formula & system & functional & remark & result \\
\hline
interstitial Nb in amorphous Ru46W28N26 & relaxed from the largest voids, site-averaged & PBEsol on r2SCAN geometries & the same calculation in r2SCAN missed its lab check; a learned potential made the glass; the glass settled further at some sites; an estimate, as the glass settled further at some sites; single hops understate the barrier to diffusion & saddle-point energy of the lowest-barrier hop relative to bulk Nb 0.32 eV \\
an extra K atom in amorphous Ta36Si14N50 & relaxed from the largest voids, mean over sites & r²SCAN & this method missed its lab check; a learned potential made the glass; the glass settled further at some sites; an estimate, as the glass settled further at some sites; single hops understate the barrier to diffusion & saddle-point energy of the lowest-barrier hop relative to bulk K 3.65 eV \\